According to PBE0-D3(BJ)//ωB97X-D3(BJ), the protolytic elimination of HCl from Mo(OH)3Cl2 + H2O to form Mo(OH)4Cl in the gas phase (remark: the same calculation in ωB97M-V missed its lab check on transition metals' reaction enthalpies) has an enthalpy of reaction at 298 K of 16.5 kJ/mol.

At the PW6B95-D3(BJ)//ωB97X-D3(BJ) level, the gas-phase reaction between VCl4 and SiCl2 yielding the insertion product V(SiCl3)Cl3 (remark: the same calculation in ωB97M-V missed its lab check on transition metals' reaction enthalpies) shows an enthalpy of reaction at 298 K of -127.0 kJ/mol.

According to PW6B95-D3(BJ)//ωB97X-D3(BJ), Nb(CH3)3Cl2 + Zn(C2H5)2 → Nb(C2H5)(CH3)3Cl + Zn(C2H5)Cl (gas-phase ligand exchange) (remark: not checked against measurements) has an enthalpy of reaction at 298 K of 14.8 kJ/mol.

According to PW6B95-D3(BJ)//ωB97X-D3(BJ), the gas-phase protolysis Rh(MeCp)(chd) + HCOOH → Rh(HCOO)(chd) + MeCpH (MeCpH: 1-methylcyclopentadiene, chd: 1,3-cyclohexadiene) (remark: the same calculation in ωB97M-V missed its lab check on transition metals' reaction enthalpies) has an enthalpy of reaction at 298 K of 96.4 kJ/mol.

At the r2SCAN-D4//ωB97X-D3(BJ) level, the gas-phase ligand exchange InF3 + SiH(CH3)3 → InHF2 + SiF(CH3)3 (remark: not checked against measurements) shows an enthalpy of reaction at 298 K of -139.6 kJ/mol.

According to PBE0-D3(BJ)//ωB97X-D3(BJ), the gas-phase ligand exchange Cu(dmap)2 + Zn(C2H5)2 → Cu(C2H5)(dmap) + Zn(C2H5)(dmap) (dmap: 1-dimethylamino-2-propoxide) (remark: not checked against measurements) has an enthalpy of reaction at 298 K of 41.7 kJ/mol.

According to PBE0-D3(BJ)//ωB97X-D3(BJ), the protolytic elimination of HF from Ta(NH2)2F3 + NH3 to form Ta(NH2)3F2 in the gas phase (remark: the same calculation in ωB97M-V missed its lab check on transition metals' reaction enthalpies) has an enthalpy of reaction at 298 K of 88.3 kJ/mol.

At the r2SCAN-D4//ωB97X-D3(BJ) level, the gas-phase protolysis Hf(OH)Cl3 + H2O → Hf(OH)2Cl2 + HCl (remark: the same calculation in ωB97M-V missed its lab check on transition metals' reaction enthalpies) shows an enthalpy of reaction at 298 K of 21.6 kJ/mol.

At the ωB97M-V//ωB97X-D3(BJ) level, the gas-phase abstraction Ru(Me-amd)2(CO)2 + CH3 → Ru(CH3NC(CH3)NCH2)(Me-amd)(CO)2 + CH4 (Me-amd: N,N'-dimethylacetamidinate) (remark: this method missed its lab check on transition metals' reaction enthalpies) shows an enthalpy of reaction at 298 K of -85.0 kJ/mol, a Gibbs free energy of reaction at 100 °C and 1 bar of -79.6 kJ/mol, a Gibbs free energy of reaction at 200 °C and 1 bar of -79.0 kJ/mol, a Gibbs free energy of reaction at 300 °C and 1 bar of -78.5 kJ/mol and a Gibbs free energy of reaction at 400 °C and 1 bar of -78.1 kJ/mol.

At the r2SCAN-D4//ωB97X-D3(BJ) level, the gas-phase protolysis MoH3Cl2 + H2 → MoH4Cl + HCl (remark: the same calculation in ωB97M-V missed its lab check on transition metals' reaction enthalpies) shows an enthalpy of reaction at 298 K of 151.1 kJ/mol.

According to r2SCAN-D4//ωB97X-D3(BJ), the protolytic elimination of CH4 from Si(CH3)2(OH)2 + H2O to form Si(CH3)(OH)3 in the gas phase has an enthalpy of reaction at 298 K of -118.3 kJ/mol.

At the ωB97M-V//ωB97X-D3(BJ) level, the gas-phase oxygen transfer Rh(MeCp) + N2O → RhO(MeCp) + N2 (remark: this method missed its lab check on transition metals' reaction enthalpies) shows an enthalpy of reaction at 298 K of -257.5 kJ/mol, a Gibbs free energy of reaction at 100 °C and 1 bar of -252.6 kJ/mol, a Gibbs free energy of reaction at 200 °C and 1 bar of -250.9 kJ/mol, a Gibbs free energy of reaction at 300 °C and 1 bar of -249.2 kJ/mol and a Gibbs free energy of reaction at 400 °C and 1 bar of -247.5 kJ/mol.

At the r2SCAN-D4//ωB97X-D3(BJ) level, the protolytic ligand substitution of MoBr4(g) with HN(CH3)2(g) that produces Mo(N(CH3)2)Br3(g) and releases HBr(g) (remark: the same calculation in ωB97M-V missed its lab check on transition metals' reaction enthalpies) shows an enthalpy of reaction at 298 K of 18.4 kJ/mol.

At the CCSD(T)//ωB97X-D3(BJ) level, the gas-phase abstraction Si(CH3)3(N(CH3)2) + Br → Si(CH3)3(N(CH2)(CH3)) + HBr shows an enthalpy of reaction at 298 K of 14.5 kJ/mol.

At the r2SCAN-D4//ωB97X-D3(BJ) level, the protolytic ligand substitution of NbI5(g) with HN(CH3)2(g) that produces Nb(N(CH3)2)I4(g) and releases HI(g) (remark: the same calculation in ωB97M-V missed its lab check on transition metals' reaction enthalpies) shows an enthalpy of reaction at 298 K of -12.6 kJ/mol.

According to CCSD(T)//ωB97X-D3(BJ), CoCl2 + SiH2Cl2 → CoHCl + SiHCl3 (gas-phase ligand exchange) (remark: not checked against measurements) has an enthalpy of reaction at 298 K of 64.9 kJ/mol.

According to PW6B95-D3(BJ)//ωB97X-D3(BJ), the gas-phase abstraction Ti(CH3)2Cp2 + Cl → Ti(CH2)(CH3)Cp2 + HCl (remark: the same calculation in ωB97M-V missed its lab check on transition metals' reaction enthalpies) has an enthalpy of reaction at 298 K of -29.2 kJ/mol.

According to PBE0-D3(BJ)//ωB97X-D3(BJ), TaBr5 + GeH4 → TaHBr4 + GeH3Br (gas-phase ligand exchange) (remark: not checked against measurements) has an enthalpy of reaction at 298 K of 40.2 kJ/mol.

At the r2SCAN-D4//ωB97X-D3(BJ) level, the gas-phase oxidative addition MoHCp(CO)2 + SiH2Cl2 → MoH(SiH2Cl)CpCl(CO)2 (remark: the same calculation in ωB97M-V missed its lab check on transition metals' reaction enthalpies) shows an enthalpy of reaction at 298 K of -103.3 kJ/mol.

According to r2SCAN-D4//ωB97X-D3(BJ) (ωB97X-V for some structures), the protolytic elimination of HF from Mo(CH3O)2F4 + CH3OH to form Mo(CH3O)3F3 in the gas phase (remark: the same calculation in ωB97M-V missed its lab check on transition metals' reaction enthalpies) has an enthalpy of reaction at 298 K of 6.3 kJ/mol.

At the PW6B95-D3(BJ)//ωB97X-D3(BJ) level, the protolytic elimination of HCl from ZrCl4 + PH3 to form Zr(PH2)Cl3 in the gas phase (remark: the same calculation in ωB97M-V missed its lab check on transition metals' reaction enthalpies) shows an enthalpy of reaction at 298 K of 140.4 kJ/mol.

According to PBE0-D3(BJ)//ωB97X-D3(BJ), the gas-phase ligand exchange Sc(N(CH3)2)3 + SiH2Cl2 → Sc(N(CH3)2)2Cl + SiH2ClN(CH3)2 (remark: not checked against measurements) has an enthalpy of reaction at 298 K of -107.4 kJ/mol.

According to r2SCAN-D4//ωB97X-D3(BJ), the gas-phase ligand exchange Ru(dmpd)2 + AlCl3 → Ru(dmpd)Cl + Al(dmpd)Cl2 (dmpd: 2,4-dimethylpentadienyl) (remark: not checked against measurements) has an enthalpy of reaction at 298 K of 123.7 kJ/mol.

At the ωB97M-V//ωB97X-D3(BJ) level, the protolytic ligand substitution of ZrF4(g) with (CH3)2NNH2(g) that produces Zr(CH3N(CH3)NH)F3(g) and releases HF(g) (remark: this method missed its lab check on transition metals' reaction enthalpies) shows an enthalpy of reaction at 298 K of 50.3 kJ/mol, a Gibbs free energy of reaction at 100 °C and 1 bar of 58.6 kJ/mol, a Gibbs free energy of reaction at 200 °C and 1 bar of 61.0 kJ/mol, a Gibbs free energy of reaction at 300 °C and 1 bar of 63.1 kJ/mol and a Gibbs free energy of reaction at 400 °C and 1 bar of 65.2 kJ/mol.

At the r2SCAN-D4//ωB97X-D3(BJ) level, the homogeneous gas reaction in which CoCl2 oxidatively adds HI to afford CoHCl2I (remark: the same calculation in ωB97M-V missed its lab check on transition metals' reaction enthalpies; spin-contaminated; a species has a lower, rearranged form) shows an enthalpy of reaction at 298 K of 84.5 kJ/mol.

At the r2SCAN-D4//ωB97X-D3(BJ) level, the gas-phase protolysis MoH2(EtCp)2 + HI → MoH(EtCp)2I + H2 (remark: the same calculation in ωB97M-V missed its lab check on transition metals' reaction enthalpies) shows an enthalpy of reaction at 298 K of -79.4 kJ/mol.

According to PW6B95-D3(BJ)//ωB97X-D3(BJ), the gas-phase ligand exchange WHCl5 + AlH3 → WH2Cl4 + AlH2Cl (remark: not checked against measurements) has an enthalpy of reaction at 298 K of -125.3 kJ/mol.

According to ωB97M-V//ωB97X-D3(BJ), SiHF3 + AlH3 → SiH2F2 + AlH2F (gas-phase ligand exchange) (remark: not checked against measurements) has an enthalpy of reaction at 298 K of -28.3 kJ/mol, a Gibbs free energy of reaction at 100 °C and 1 bar of -35.1 kJ/mol, a Gibbs free energy of reaction at 200 °C and 1 bar of -36.8 kJ/mol, a Gibbs free energy of reaction at 300 °C and 1 bar of -38.4 kJ/mol and a Gibbs free energy of reaction at 400 °C and 1 bar of -40.0 kJ/mol.

At the PBE0-D3(BJ)//ωB97X-D3(BJ) level, the homogeneous gas reaction in which NiCl2 oxidatively adds SiHCl3 to afford NiH(SiCl3)Cl2 (remark: the same calculation in ωB97M-V missed its lab check on transition metals' reaction enthalpies; a species has a lower, rearranged form; a species has a lower isomer; a species is a high-lying quintet, not what would really form) shows an enthalpy of reaction at 298 K of 307.0 kJ/mol.

According to CCSD(T)//ωB97X-D3(BJ), the protolytic elimination of HBr from BBr2OCH3 + CH3OH to form BBr(OCH3)2 in the gas phase has an enthalpy of reaction at 298 K of -65.2 kJ/mol.

At the PBE0-D3(BJ)//ωB97X-D3(BJ) level, the homogeneous gas reaction Sn(CH3)4 + Cl → Sn(CH2)(CH3)3 + HCl (abstraction by Cl) shows an enthalpy of reaction at 298 K of -6.5 kJ/mol.

At the PW6B95-D3(BJ)//ωB97X-D3(BJ) level, the reaction RhH(CO)4(g) + SiH3N(CH3)2(g) → Rh(N(CH3)2)(CO)4(g) + SiH4(g) (ligand exchange) (remark: not checked against measurements) shows an enthalpy of reaction at 298 K of 140.0 kJ/mol.